LAK on r²SCAN geometries predicts that an O atom (bonded to 1 Ga and 2 Zn at 1.77 to 1.99 Å) in amorphous InGaZnO4 with a low mass density of 5.53 g cm⁻³ (sample 3, generated by quenching, no defect introduced) (remark: such values missed their lab check; a learned potential made the glass; the sign means little, as η is near 1) has a ¹⁷O quadrupole coupling constant (C_Q) of -4.46 MHz.